Computed values

formula	system	method	remark	result
low-density amorphous InGaZnO₄ (4.75 g/cm³)	In atom (neighbours O at 2.10, 2.14, 2.15, 2.20, 2.24 and 2.42 Å; nearest metal In at 3.15 Å; 2.69 Å from the defect) at interstitial H (charge +1; as a hydroxyl; nearest metals In at 2.6 Å, In at 2.7 Å, Zn at 3.0 Å, Zn at 3.6 Å and Zn at 3.8 Å)	HSE06 on r2SCAN geometries	such values missed their lab check, which had only other elements; a learned potential made the glass	indium-115 quadrupolar coupling C_Q 251 MHz; quadrupolar asymmetry 0.33
a-InGaZnO (In:Ga:Zn = 10:1:1)	In atom (bonded to 5 O at 2.06 to 2.24 Å), defect-free, quenched sample 3	r²SCAN	such values missed their lab check, which had only other elements; a learned potential made the glass	indium-115 quadrupolar coupling C_Q -253 MHz; quadrupolar asymmetry 0.76
amorphous In-Zn mixed oxide with a molar In-to-Zn ratio of 1:1	In atom (bonded to 6 O; 3.96 Å from the defect) at interstitial H (charge -1; as H on metal; nearest metals Zn at 1.7 Å, In at 1.9 Å, Zn at 2.5 Å, Zn at 3.2 Å and In at 3.3 Å)	HSE06 on r2SCAN geometries	such values missed their lab check, which had only other elements; a learned potential made the glass; usually not the lowest form at this charge	indium-115 quadrupolar coupling C_Q -167 MHz
In₂O₃ in the amorphous phase	In atom (bonded to 6 O at 2.12 to 2.32 Å), defect-free, quenched sample 3	r²SCAN	such values missed their lab check, which had only other elements; a learned potential made the glass; the sign means little, as η is near 1	indium-115 quadrupolar coupling C_Q -146 MHz; quadrupolar asymmetry 0.97
amorphous In-Ga-Zn oxide (In:Ga:Zn = 3:2:1)	In atom (bonded to 6 O at 2.05 to 2.44 Å), defect-free, quenched sample 2	r²SCAN	such values missed their lab check, which had only other elements; a learned potential made the glass; the sign means little, as η is near 1	indium-115 quadrupolar coupling C_Q 326 MHz; quadrupolar asymmetry 0.90
a-InGaZnO (In:Ga:Zn = 2:1:1)	In atom (with a share of the trapped electrons; neighbours O at 2.18, 2.26, 2.35 and 2.46 Å; nearest metal Zn at 2.60 Å; 4.01 Å from the defect) at interstitial H (charge -1; as a hydroxyl; nearest metals In at 2.5 Å, Zn at 2.5 Å, In at 2.6 Å, In at 2.6 Å and Zn at 2.7 Å)	r²SCAN	such values missed their lab check, which had only other elements; a learned potential made the glass; metals trap two of the electrons, and in HSE06 such forms are almost never as stable as charge +1	indium-115 quadrupolar coupling C_Q -413 MHz; quadrupolar asymmetry 0.29
a-InGaZnO (In:Ga:Zn = 1:3:2)	In atom (bonded to 6 O; 3.00 Å from the defect) at interstitial H (charge +1; as a hydroxyl; nearest metals Ga at 2.4 Å, Zn at 2.5 Å, Ga at 2.9 Å, In at 3.0 Å and In at 3.0 Å)	HSE06 on r2SCAN geometries	such values missed their lab check, which had only other elements; a learned potential made the glass	indium-115 quadrupolar coupling C_Q 326 MHz
a-InGaZnO (In:Ga:Zn = 3:1:2)	In atom (bonded to 5 O; 3.55 Å from the defect) at an O vacancy holding one H (charge +1; as H on metal; the missing O was bonded to 2 In and 2 Zn; nearest metals Zn at 1.9 Å, In at 2.1 Å, In at 2.9 Å, Zn at 3.1 Å and Ga at 3.1 Å)	r²SCAN	such values missed their lab check, which had only other elements; a learned potential made the glass	indium-115 quadrupolar coupling C_Q 179 MHz; quadrupolar asymmetry 0.77
amorphous In-Zn mixed oxide with a molar In-to-Zn ratio of 5:1	In atom (bonded to 6 O at 2.15 to 2.25 Å), defect-free, quenched sample 2	HSE06 on r2SCAN geometries	such values missed their lab check, which had only other elements; a learned potential made the glass	indium-115 quadrupolar coupling C_Q 131 MHz
amorphous In-Zn mixed oxide with a molar In-to-Zn ratio of 1:3	In atom (bonded to 6 O; 3.34 Å from the defect) at an O vacancy holding one H (charge -1; as H on metal; the missing O was bonded to 3 In and 1 Zn; nearest metals In at 1.7 Å, Zn at 2.0 Å, Zn at 2.2 Å, Zn at 2.7 Å and Zn at 3.0 Å)	r²SCAN	such values missed their lab check, which had only other elements; a learned potential made the glass; it may ionize in a larger cell; metals trap two of the electrons, and in HSE06 such forms are almost never as stable as charge +1	indium-115 quadrupolar coupling C_Q 143 MHz; quadrupolar asymmetry 0.85
a-InGaZnO (In:Ga:Zn = 4:2:3)	In atom (bonded to 5 O; 2.68 Å from the defect) at an O vacancy (charge +2; the missing O was bonded to 2 In, 1 Ga and 1 Zn; nearest metals Zn at 1.8 Å, Ga at 2.5 Å, In at 2.6 Å, In at 2.7 Å and Zn at 3.5 Å)	r²SCAN	such values missed their lab check, which had only other elements; a learned potential made the glass; the structure isn't a minimum in HSE06	indium-115 quadrupolar coupling C_Q 340 MHz; quadrupolar asymmetry 0.21
a-InGaZnO (In:Ga:Zn = 4:1:1)	In atom (neighbours O at 2.09, 2.10, 2.12, 2.16 and 2.22 Å; nearest metal Zn at 3.12 Å; 2.29 Å from the defect) at an O vacancy (charge +2; the missing O was bonded to 4 In; nearest metals In at 2.3 Å, In at 2.3 Å, In at 2.5 Å, In at 2.6 Å and Ga at 3.7 Å)	r²SCAN	such values missed their lab check, which had only other elements; a learned potential made the glass	indium-115 quadrupolar coupling C_Q 350 MHz; quadrupolar asymmetry 0.39